DFT (r2SCAN) predicts that Ba1 Ge2 Ru2 Sr1(0 0 1) in P4mm (top layer Sr, then Ge) has a work function φ of 2.34 eV.